Computed values

2-atom Cu cluster on chlorinated monoclinic HfO2(-111), with 2.3 terminal Cl and 6.9 bridging Cl per nm², most stable isomer identified, with any surface reaction by DFT-PBEsol (remark: the same calculation in r2SCAN+rVV10 missed its lab check; it reacts with the surface, and a lower structure may well be missing) -> binding energy per atom against isolated adatoms (positive if bound) 0.24 eV, energy per atom relative to the bulk metal 1.88 eV, binding energy per atom against free atoms (positive if bound) 2.20 eV
Cu6 cluster adsorbed on clean AlN(10-10), lowest-energy isomer identified, without surface reaction by rev-vdW-DF2 (remark: the same calculation in r2SCAN+rVV10 missed its lab check; the flat form isn't level) -> binding energy per atom against isolated adatoms (positive if bound) 0.76 eV, energy to detach one atom as an isolated adatom 0.95 eV, energy per atom relative to the bulk metal 0.70 eV, binding energy per atom against free atoms (positive if bound) 2.90 eV, energy to split into adsorbed clusters of 4 and 2 atoms 1.04 eV, energy to split into adsorbed clusters of 3 and 3 atoms 1.02 eV
a 3-atom W cluster on monolayer WSe2, lowest form found, unreacted with the surface by rev-vdW-DF2 (remark: the same calculation in r2SCAN+rVV10 missed its lab check; rests on an intact structure that is metastable against reacting with the surface) -> binding energy per atom against isolated adatoms (positive if bound) 2.96 eV, energy to detach one atom as an isolated adatom 4.72 eV
3-atom Ir nanocluster on the Si(100)-(2×1) surface whose dimer atoms are each terminated by one H, most stable isomer identified, with any surface reaction by rev-vdW-DF2 (remark: the same calculation in r2SCAN+rVV10 missed its lab check; may include a change of the surface itself; it reacts with the surface, and a lower structure may well be missing) -> binding energy per atom against isolated adatoms (positive if bound) 0.75 eV, energy per atom relative to the bulk metal 1.09 eV, binding energy per atom against free atoms (positive if bound) 6.62 eV
adsorbed magnesium cluster of 3 atoms on the clean Ti-terminated TiN(111) surface, lowest-energy isomer identified, without surface reaction by RPBE (remark: the same calculation in r2SCAN+rVV10 missed its lab check; the program warned about an electronic state; the slab's magnetism may be an artefact) -> binding energy per atom against isolated adatoms (positive if bound) 0.06 eV, energy to detach one atom as an isolated adatom 0.14 eV
Ta_6 on single-layer MoS2, lowest-energy isomer identified, without surface reaction by r2SCAN+rVV10 (remark: this method missed its lab check; rests on an intact structure that is metastable against reacting with the surface) -> binding energy per atom against isolated adatoms (positive if bound) 2.68 eV, energy to detach one atom as an isolated adatom 3.99 eV, energy per atom relative to the bulk metal 2.54 eV, binding energy per atom against free atoms (positive if bound) 5.76 eV, energy to split into adsorbed clusters of 3 and 3 atoms 3.86 eV
Ni_6 cluster on uncovered β-Mo2N(001), lowest-energy isomer identified, without surface reaction by DFT-PBEsol (remark: the same calculation in r2SCAN+rVV10 missed its lab check) -> binding energy per atom against isolated adatoms (positive if bound) 0.10 eV, energy to detach one atom as an isolated adatom 0.15 eV, energy per atom relative to the bulk metal 0.50 eV, binding energy per atom against free atoms (positive if bound) 4.96 eV, energy to split into adsorbed clusters of 4 and 2 atoms 0.32 eV
Al6 cluster on Cu(111), lowest-energy isomer identified, without surface reaction by r2SCAN+rVV10 (remark: this method missed its lab check; a larger cell may hold a lower, longer shape) -> binding energy per atom against isolated adatoms (positive if bound) 0.51 eV, energy to detach one atom as an isolated adatom 0.82 eV, energy per atom relative to the bulk metal -0.10 eV, binding energy per atom against free atoms (positive if bound) 3.84 eV, energy to split into adsorbed clusters of 4 and 2 atoms 1.41 eV, energy to split into adsorbed clusters of 3 and 3 atoms 1.43 eV
clean α-Al2O3(0001) surface with an adsorbed Pd_6 cluster, lowest-energy isomer identified, without surface reaction by r2SCAN+rVV10 (remark: this method missed its lab check) -> binding energy per atom against isolated adatoms (positive if bound) 1.11 eV, energy to detach one atom as an isolated adatom 1.55 eV, binding energy per atom against free atoms (positive if bound) 2.94 eV, energy to split into adsorbed clusters of 4 and 2 atoms 2.12 eV, energy to split into adsorbed clusters of 3 and 3 atoms 2.49 eV
Rh_3 supported on single-layer h-BN, lowest-energy isomer identified, without surface reaction by DFT-PBEsol (remark: the same calculation in r2SCAN+rVV10 missed its lab check) -> binding energy per atom against isolated adatoms (positive if bound) 1.41 eV, energy to detach one atom as an isolated adatom 2.31 eV, energy per atom relative to the bulk metal 3.57 eV, binding energy per atom against free atoms (positive if bound) 3.10 eV
Mo5 cluster on Ru(0001), lowest-energy isomer identified, without surface reaction by DFT-PBEsol (remark: the same calculation in r2SCAN+rVV10 missed its lab check) -> binding energy per atom against isolated adatoms (positive if bound) 0.14 eV, energy to detach one atom as an isolated adatom 0.42 eV, energy per atom relative to the bulk metal 0.87 eV, binding energy per atom against free atoms (positive if bound) 6.25 eV, energy to split into adsorbed clusters of 3 and 2 atoms 0.71 eV
a 5-atom Pt cluster on bare θ-TaN(0001), ending in Ta, lowest form found, unreacted with the surface by DFT-PBEsol (remark: the same calculation in r2SCAN+rVV10 missed its lab check) -> binding energy per atom against isolated adatoms (positive if bound) -0.01 eV, energy to detach one atom as an isolated adatom 0.00 eV, energy per atom relative to the bulk metal -1.31 eV, energy to split into adsorbed clusters of 3 and 2 atoms 0.14 eV
Rh3 cluster on W(110), lowest-energy isomer identified, without surface reaction by r2SCAN+rVV10 (remark: this method missed its lab check) -> binding energy per atom against isolated adatoms (positive if bound) 0.10 eV, energy to detach one atom as an isolated adatom 0.25 eV, energy per atom relative to the bulk metal -0.63 eV, binding energy per atom against free atoms (positive if bound) 6.42 eV
a 2-atom Al cluster on bare GaAs(110), lowest form found, unreacted with the surface by DFT-PBEsol (remark: the same calculation in r2SCAN+rVV10 missed its lab check; the flat form isn't level) -> binding energy per atom against isolated adatoms (positive if bound) 0.23 eV, energy to detach one atom as an isolated adatom 0.45 eV, energy per atom relative to the bulk metal 1.06 eV, binding energy per atom against free atoms (positive if bound) 2.75 eV
a 2-atom Ta cluster on α-cristobalite SiO2(101) with 4.9 F per nm², lowest form found, unreacted with the surface by rev-vdW-DF2 (remark: the same calculation in r2SCAN+rVV10 missed its lab check; rests on an intact structure that is metastable against reacting with the surface; the program warned about an electronic state) -> binding energy per atom against isolated adatoms (positive if bound) 2.94 eV, energy to detach one atom as an isolated adatom 5.87 eV, energy per atom relative to the bulk metal 5.14 eV, binding energy per atom against free atoms (positive if bound) 3.12 eV
a 3-atom Cu cluster on Ta(110), lowest form found, unreacted with the surface by RPBE (remark: the same calculation in r2SCAN+rVV10 missed its lab check) -> binding energy per atom against isolated adatoms (positive if bound) 0.04 eV, energy to detach one atom as an isolated adatom 0.08 eV, energy per atom relative to the bulk metal -0.26 eV, binding energy per atom against free atoms (positive if bound) 3.30 eV
Cu4 cluster on Co(0001), lowest-energy isomer identified, without surface reaction by RPBE (remark: the same calculation in r2SCAN+rVV10 missed its lab check) -> binding energy per atom against isolated adatoms (positive if bound) 0.22 eV, energy to detach one atom as an isolated adatom 0.36 eV, energy per atom relative to the bulk metal 0.30 eV, binding energy per atom against free atoms (positive if bound) 2.74 eV, energy to split into adsorbed clusters of 2 and 2 atoms 0.55 eV
supported Mn_5 cluster on a graphene sheet, lowest-energy isomer identified, without surface reaction by r2SCAN+rVV10 (remark: this method missed its lab check) -> binding energy per atom against isolated adatoms (positive if bound) 1.06 eV, energy to detach one atom as an isolated adatom 1.78 eV, binding energy per atom against free atoms (positive if bound) 1.47 eV, energy to split into adsorbed clusters of 3 and 2 atoms 2.30 eV
Mo4 cluster adsorbed on clean TaC(100), lowest-energy isomer identified, without surface reaction by r2SCAN+rVV10 (remark: this method missed its lab check) -> binding energy per atom against isolated adatoms (positive if bound) 1.61 eV, energy to detach one atom as an isolated adatom 2.97 eV, energy per atom relative to the bulk metal 1.37 eV, binding energy per atom against free atoms (positive if bound) 4.61 eV, energy to split into adsorbed clusters of 2 and 2 atoms 2.87 eV
Ru5 cluster on Ag(111), lowest-energy isomer identified, without surface reaction by RPBE (remark: the same calculation in r2SCAN+rVV10 missed its lab check; the program warned about an electronic state; its magnetic state differs between methods) -> binding energy per atom against isolated adatoms (positive if bound) 1.88 eV, energy to detach one atom as an isolated adatom 2.31 eV, energy per atom relative to the bulk metal 2.14 eV, binding energy per atom against free atoms (positive if bound) 3.83 eV, energy to split into adsorbed clusters of 3 and 2 atoms 2.99 eV
Ag_4 on single-layer WS2, lowest-energy isomer identified, without surface reaction by r2SCAN+rVV10 (remark: this method missed its lab check) -> binding energy per atom against isolated adatoms (positive if bound) 0.95 eV, energy to detach one atom as an isolated adatom 1.47 eV, energy per atom relative to the bulk metal 1.52 eV, binding energy per atom against free atoms (positive if bound) 1.66 eV, energy to split into adsorbed clusters of 2 and 2 atoms 1.44 eV
Ag2 cluster adsorbed on clean MgO(100), lowest-energy isomer identified, without surface reaction by DFT-PBEsol (remark: the same calculation in r2SCAN+rVV10 missed its lab check) -> binding energy per atom against isolated adatoms (positive if bound) 0.83 eV, energy to detach one atom as an isolated adatom 1.67 eV, energy per atom relative to the bulk metal 1.63 eV, binding energy per atom against free atoms (positive if bound) 1.46 eV
a 5-atom W cluster on bare GaN(10-10), lowest form found, unreacted with the surface by rev-vdW-DF2 (remark: the same calculation in r2SCAN+rVV10 missed its lab check; a larger cell may hold a lower, longer shape; rests on an intact structure that is metastable against reacting with the surface) -> binding energy per atom against isolated adatoms (positive if bound) 1.30 eV, energy to detach one atom as an isolated adatom 2.12 eV, energy per atom relative to the bulk metal 2.47 eV, binding energy per atom against free atoms (positive if bound) 6.26 eV, energy to split into adsorbed clusters of 3 and 2 atoms 2.70 eV
Cu_3 on a bare (110)-oriented rutile TiO2 substrate, lowest-energy isomer identified, without surface reaction by rev-vdW-DF2 (remark: the same calculation in r2SCAN+rVV10 missed its lab check; depends on the slab's thickness) -> binding energy per atom against isolated adatoms (positive if bound) 0.47 eV, energy to detach one atom as an isolated adatom 0.65 eV, energy per atom relative to the bulk metal 1.30 eV, binding energy per atom against free atoms (positive if bound) 2.29 eV